Calculated properties

* Pd3Te4 (space group C2/m, #12): MS-PBEl DOS near EF (about ±0.4 eV) 0.506 states/eV per atom
* Ca2MnNi4As3 (space group P-4m2, #115), neutral hydrogen in an interstitial position (H_i), cell size N_atoms = 30: r2SCAN (remark: not the ground state) DOS near EF (about ±0.4 eV) 0.582 states/eV per atom, near-EF spin polarization 4.82 %, total spin moment ms of the cell 11.84 Bohr magnetons, largest local spin magnetic moment μ_spin 3.879 Bohr magnetons
* In4Al2P5As (space group Cm, #8), substitutional silicon impurity at the phosphorus site (Si_P) (site 3 of 5), substituted fraction x = 1/15: r2SCAN cell parameter a 17.91 angstrom, cell parameter along the b axis 4.099 angstrom, unit-cell parameter c 8.215 angstrom, ⟨d⟩ from the doped site to its 4 NNs 2.510 angstrom, change in average atomic volume 0.540 %
* Ta4Mo2Zn3Ga (space group Amm2, #38): PBEsol DOS near EF (about ±0.4 eV) 0.459 states/eV per atom
* GeBi4Te7 (space group P-3m1, #164), substitutional magnesium impurity at the bismuth site (Mg_Bi) (site 1 of 2), substituted fraction x = 1/12: r²SCAN+rVV10 cell parameter a 4.337 angstrom, unit-cell parameter c 24.25 angstrom, ⟨d⟩ from the doped site to its 6 NNs 3.024 angstrom, change in average atomic volume -1.447 %
* Hf3TiNbN5 (space group R3m), neutral Hf vacancy (site 1 of 3), 40-atom cell, from the pure elements: MS-PBEl (remark: doubtful: it includes the strain energy of another functional's geometry) formation energy E_f 1.8 eV
* HfZrMoSi2 (space group Cmmm, #65): LDA V/N 16 Å^3/atom
* Sr8N4O (space group F-43m, #216), (001) slab, 16.2 Å slab: r2SCAN vacuum work function 2.6 eV
* Mg2Eu, (10-10) film, about 11 Å thick: PBEsol vacuum work function 3.0 eV
* Hf2Pt2GaBi (space group I-42d, #122): PBEsol hole effective mass (harmonic mean over directions) 0.368 m_e, Hill-averaged shear modulus GH 58.56 GPa, Hill-averaged Young's modulus 154.5 GPa, elastic constant C11 204.6 GPa, elastic constant C12 112.8 GPa
* ordered Cd0.25Hg0.25Zn0.5S (space group P-42m, #111), substitutional gold impurity at the zinc site (Au_Zn), substituted fraction x = 1/8: HSE06 (remark: doubtful: it includes the strain energy of another functional's geometry) substitution energy E_sub 3.2 eV
* Mo2V2Se7Te (space group Cm), neutral H interstitial, 24-atom cell: PBEsol+DMFT largest long-lived d-shell local moment in the paramagnetic state 0.562 Bohr magnetons, largest unscreened (instantaneous) d-shell local moment 1.922 Bohr magnetons